clean TiN(100) vs. a-SiO2 with 4.1 OH/nm², initial uptake of MoOCl4 after the inhibitor butylphosphonic acid (100 Pa; a layer with a one-molecule gap in each cell wherever it stays), under 10 Pa of precursor by transition-state theory on r²SCAN+rVV10 (no better than guessing on published processes) (remark: this method missed its lab check on sticking probabilities; first steps on ideal surfaces, not a film's selectivity; one patch of a glass that a learned potential made; the slab has a lower form; this approach missed its lab check on selectivity; uptake on SiO2 is rough; uptake on TiN(100) may be too low) -> log₁₀(r(TiN(100))/r(SiO2)), T = 250 °C 8.3, log₁₀(r(TiN(100))/r(SiO2)), T = 400 °C 6.6, log₁₀(r(TiN(100))/r(SiO2)), T = 550 °C 5.2